Simulation summary

Sr2ZrMnO6 (Fm-3m), S atom occupying an O lattice site (S_O), 1 in every 24 substituted / r²SCAN0 (remark: not the ground state) / calculated widest gap near the Fermi level: 3.500 eV / calculated gap between filled and empty levels: 3.500 eV / net spin moment of the cell: 12 μB / largest spin moment on one atom: 2.740 μB
NaHgPO4 (Cmcm), As substituting for P, 1 in 4 / vdW-DF3-opt1 / calculated widest gap near the Fermi level: 1.532 eV / calculated gap between filled and empty levels: 1.532 eV